1. H4SnNCl3 (R3): hybrid DFT (HSE06) calculated energy band gap 2.72 eV
2. GeSe$_{2}$ (germanium diselenide) (No. 43), (100) in-plane biaxial strain of +2.4%: DFT-PBEsol calculated energy band gap 1.39 eV [expt.: unstrained GeSe2 (amorphous): optical gap = 2.25 eV]
3. sulvanite copper niobium sulfide: evGW@r²SCAN (remark: doubtful: the step to a band edge, which was taken from another method's bands, may not hold here) calculated energy band gap 2.89 eV
4. BaCo$_{2}$Ge (No. 194), at 1.5 GPa: PBEsol+SOC calculated energy band gap 0.00 eV
5. Ga$_{5}$InN$_{6}$ (No. 25): DSH calculated energy band gap 2.48 eV
6. WRu$_{4}$NiAl$_{2}$ (No. 166), (10$\bar{1}$0) in-plane biaxial strain of -1.2%: HSEsol calculated energy band gap 0.00 eV
7. HfIrFeB$_{2}$ (No. 119): hybrid DFT (HSE06) calculated energy band gap 0.00 eV
8. Ag$_{2}$SiS$_{3}$ (No. 9), in the Ag$_{2}$GeS$_{3}$ lattice: hybrid DFT (HSE06) calculated energy band gap 2.30 eV
9. CdSnBi$_{2}$ (No. 225), at 3 GPa: MS-PBEl calculated energy band gap 0.00 eV
10. Mg$_{3}$BN$_{3}$ (magnesium boron nitride) (No. 123): sX-LDA calculated energy band gap 0.66 eV
11. SrPt$_{4}$Sb$_{6}$ (No. 15): DFT (r2SCAN) (remark: doubtful: the gap is so narrow that the bands may be crossed or inverted) calculated energy band gap 0.03 eV
12. In$_{6}$NP$_{4}$As (No. 156): WC calculated energy band gap 0.00 eV
13. MgHg$_{3}$Te$_{4}$ (No. 215): BEEF-vdW calculated energy band gap 0.00 eV
14. LiS (lithium disulfide) (No. 194), (0001) in-plane biaxial strain of +4.5%: hybrid DFT (HSE06) calculated energy band gap 2.52 eV
15. Zr$_{3}$NiGe$_{2}$Si$_{2}$ (No. 25), at 10 GPa: DFT (r2SCAN) calculated energy band gap 0.00 eV
16. Sc$_{2}$PdSi$_{2}$ (No. 12): MS0 calculated energy band gap 0.00 eV